Simulation summary

HSE06 hybrid DFT run on CaBi₆O₄(AsO₄)₄ in P1̄, #2 finished: calculated minimum direct band gap = 4.82 eV, calculated band gap in the presence of spin-orbit coupling = 4.23 eV, calculated minimum direct band gap with spin-orbit coupling = 4.32 eV
HSE06 hybrid DFT run on HfZr₂N₄ in Cmcm, #63 finished: calculated minimum direct band gap = 0.97 eV, calculated band gap in the presence of spin-orbit coupling = 0.72 eV, calculated minimum direct band gap with spin-orbit coupling = 0.97 eV
HSE06 hybrid DFT run on AgGaGeTe₄ in I4̄, #82 finished: calculated minimum direct band gap = 1.58 eV, calculated band gap in the presence of spin-orbit coupling = 0.87 eV, calculated minimum direct band gap with spin-orbit coupling = 1.26 eV
HSE06 hybrid DFT run on Dion–Jacobson CsBa₂Ta₃O₁₀ finished: calculated minimum direct band gap = 3.81 eV, calculated band gap in the presence of spin-orbit coupling = 3.40 eV, calculated minimum direct band gap with spin-orbit coupling = 3.72 eV